{"formula": "SrPo", "sg": "Fm-3m", "case": "(001) surface, 10.1 Å film", "xc": "mTASK", "electron affinity (EA) [eV]": 0.87}